Computed values

Q: What does r2SCAN on HSE06 geometries give for strontium incorporated on the hafnium sublattice neighboring scandium incorporated on the hafnium sublattice (Sr_Hf–Sc_Hf) in HfO4Zr (Pc, monoclinic) (polar orthorhombic phase, Hf and Zr in alternate (001) planes, charge 0, spin 1/2, about C1 symmetry, nucleus: Zr with 7 O at 2.01 to 2.29 Å, 4.04 Å from the atom with the most spin) (remark: a lower, rearranged state exists; the isotropic part lacks core polarization; in a test radical the isotropic part was over 25% off the all-electron value)?
A: The axial hyperfine parameter b of ⁹¹Zr (defined by A∥ = a + 2b) is -5.63 MHz.